reaction Co(acac)2* → Co(CH3C(O)CHC(CH2)O)(acac)* + H* on Si-terminated CoSi2(111) precovered with 2.7 acac per nm², 1.49 nm² cell, acac: acetylacetonate | harmonic transition-state theory on r²SCAN+rVV10//rev-vdW-DF2 (remark: the same calculation in rev-vdW-DF2 missed its lab check on clean surfaces' barriers; an adsorbed state may be short-lived; the barrier may be far too high, as the path may not begin at the reactant's lowest pose; the surface itself rearranges; the layer rearranges into a higher form than its reference, and a lower one may exist; the search may have missed a lower arrangement of the layer; may be too fast, as any rise to the separated fragments isn't counted; may be bound too weakly, as this method favours another spin) | log10(k1/s⁻¹), forward step, T = 200 °C: -5.9 | log10(k1/s⁻¹), forward step, T = 300 °C: -2.6 | log10(k1/s⁻¹), forward step, T = 400 °C: -0.4
4H-SiC (P63mc), B on Si's site next to O on C's site, 4H polytype, charge +1, Cs symmetry, atom: the defect's O, with 3 Si as neighbours | r²SCAN | Einstein frequency along the stiffest axis (all other atoms fixed): 508 cm⁻¹ | single-atom vibrational frequency along the axis of intermediate stiffness with all other atoms frozen: 496 cm⁻¹ | lowest principal Einstein frequency of the atom with the rest of the lattice held fixed: 398 cm⁻¹
Al_Si–H complex near the interface between SiO2 and the polar faces of 4H-SiC, depth 3.2 Å in the 4H-SiC, SiO2 on Si-face (0001), interface 1 | HSE06 (remark: one site in one model; not checked against measurements) | binding energy with respect to atomic H (positive = exothermic binding), q = 0 → 0: 2.93 eV | hydrogen binding energy referenced to the isolated atom (εF = E_VBM of 4H-SiC, positive if favorable): 2.93 eV | energy cost of removing the bound H as a free atom with EF at mid-gap of 4H-SiC: 1.54 eV | Eb vs. free H atom (EF = Ec of 4H-SiC, > 0 if bound): -0.03 eV
tetragonal Ru2Al3 (No. 139), vacancy-mediated migration of manganese, on the Ru sublattice, in a pair with one Ru vacancy | PBEsol on r²SCAN geometries (remark: not checked against measurements; an upper bound; activation energies built on it missed their lab check) | Em in the (001) plane: 3.24 eV | upper bound on the migration barrier for three-dimensional diffusion: 6.13 eV | energy of the highest solute–vacancy exchange transition state above the lowest-energy solute–vacancy pair: 2.52 eV